According to EOM-CCSD, LiMgOF (space group #123) has a mean F-center absorption energy (EOM-CCSD) of 5.56 eV, a lowest F-center absorption energy (EOM-CCSD) of 5.53 eV and a F-centre absorption band splitting by equation-of-motion CCSD of 0.07 eV.

At the EOM-CCSD level, lithium fluoride shows a mean F-center absorption energy (EOM-CCSD) of 5.74 eV, a lowest F-center absorption energy (EOM-CCSD) of 5.74 eV and a F-centre absorption band splitting by equation-of-motion CCSD of 0.00 eV.